Calculated properties

The etch step (*Si)2(*SiH)SiF + H2O(g) → (*Si)(*SiH)SiF(OH) + *SiH (H2O breaking the Si-Si back bond) on Si(100) 2×1 with both atoms of every dimer bearing one H (simulation cell with a 1.18 nm² cross-section parallel to the surface) was studied in transition-state theory on HSE06-D3(BJ)//r²SCAN+rVV10 (remark: r2SCAN+rVV10 missed its lab check on barriers), where its log10 of the rate of passing over the activation barrier in s⁻¹ per available site, gas reactant at 1 Torr, 25 °C equals -16.3, its log10 of the rate of passing over the activation barrier in s⁻¹ per available site, gas reactant at 1 Torr, 250 °C equals -8.4, its log10 of the rate of passing over the activation barrier in s⁻¹ per available site, gas reactant at 1 Torr, 600 °C equals -4.0, its lg(k/s⁻¹) at 25 °C, reactant already adsorbed equals -11.2, its lg(k/s⁻¹) at 250 °C, reactant already adsorbed equals -1.6 and its lg(k/s⁻¹) at 600 °C, reactant already adsorbed equals 3.6.